Hf5GeN8 (R-3m) by DD-r²SCANH → theoretical bandgap energy 1.86 eV
LaHfCu2 (P4/mmm), fixed LaHfRh2 cell by HISS → theoretical bandgap energy 0.00 eV